Calculated properties

crystal; space group; case; method; spin density integrated over the atom's Voronoi cell [electrons]; N_s↑ − N_s↓ in the atom's PAW sphere [electrons]; net p-electron spin within the atom's projector augmented-wave sphere [electrons]
diamond cubic Si; Fd-3m; vacancy of Si next to interstitial H, charge 0, spin 1/2, about Cs symmetry, nucleus: Si with 4 Si at 2.35 to 2.36 Å, 5.89 Å from the atom with the most spin; hybrid DFT (HSE06); 0.015; 0.001; 0.006